Within DFT-HSE06, rhombohedral Ba₂PCl (R-3m) is found to have a calculated electronic band gap of 1.8 eV.
Within SevenNet-l3i5 (machine-learned potential), tetragonal Sr₂MnO₂Cl₂ (I4/mmm) (remark: without LO-TO splitting) is found to have a highest optical phonon frequency at Γ of 459 cm^-1.